{"formula": "cubic Nb3Pt(100) on top of tetragonal CaHI(001)", "xc": "r2SCAN+rVV10", "remark": "this method failed a lab check: work of separation", "separation work [J/m2]": 0.58}
{"formula": "cubic NbO(100) on top of cubic LaPd3(100)", "xc": "r2SCAN+rVV10", "separation work [J/m2]": 4.32, "minimum atom–atom distance between film and substrate [Å]": 2.41, "Φ(film) − Φ(substrate) [eV]": -1.48}